DFT results

ordered Hf0.5Ti0.5Nb4 (Cmmm) by DFT-LDA (remark: doubtful: it includes the strain energy of another functional's geometry) -> energy of mixing from TiNb4 and HfNb4 in the Fmmm structure -0.983 meV/atom